Computed values

1. RuIrO4 in Cmmm, neutral iridium vacancy defect (Vac(Ir)), under -1.5% of biaxial strain in the (100) plane ({110} on the underlying tetragonal axes), 24-atom cell, from the pure elements: DFT (PBEsol) E_f 2.7 eV
2. BeSO4 in I-4, neutral Be vacancy, 30-atom cell, from the pure elements: AM05 (remark: doubtful: it includes the strain energy of another functional's geometry) E_f 9.3 eV